Au2CuAgGe8P8 (P2, no. 3) was studied in DFT (r2SCAN), where its avg. distance from Ag to its 2 NNs equals 2.608 Å and its avg. distance from Cu to its 2 NNs equals 2.292 Å. Within DFT (PBEsol), K2Mg2CuAgSe4 (P-1, no. 2) is found to have an avg. distance from Ag to its 2 NNs of 2.455 Å. Ag5Au3O8 (P-1, no. 2) was studied in DFT (r2SCAN), where its avg. distance from Ag to its 2 NNs equals 2.039 Å. Cu2AgInP2O8 (C2/m, no. 12) was studied in hybrid DFT (HSE06), where its avg. distance from Ag to its 2 NNs equals 2.381 Å and its avg. distance from Cu to its 2 NNs equals 2.068 Å. CuAg3Bi2O6 (Pc, no. 7) was studied in DFT (PBEsol), where its avg. distance from Ag to its 2 NNs equals 2.188 Å and its avg. distance from Cu to its 2 NNs equals 1.807 Å.